Simulation summary

[MACE-MPA-0 (machine-learned potential)] Ti5Cr in Cmmm (remark: without LO-TO splitting): top zone-centre optical mode = 240 cm⁻¹
[MACE-MPA-0 (machine-learned potential)] BaPdGe2 in R-3m (remark: without LO-TO splitting): top zone-centre optical mode = 158 cm⁻¹
[DFT-PBEsol] Cs5HBr4 in I4/mmm (remark: without LO-TO splitting): top zone-centre optical mode = 486 cm⁻¹
[DFT-PBEsol] Cs2PdH2 in Pnnm (remark: without LO-TO splitting): top zone-centre optical mode = 1758 cm⁻¹